Simulation summary

Calculations on the etch step *PH + HCl(g) → Cl (on 1 In) + *PH-H (HCl splitting its H-Cl bond; once the site has reacted with 1 HCl) on clean InP(110) surface (cell area 1.47 nm²) with RPBE//r2SCAN+rVV10 (remark: not checked against measurements; other bonds change too) yield a ΔE of the same dissociation, separated reactants to lowest-energy product found, bonding not necessarily as in the equation of -0.26 eV.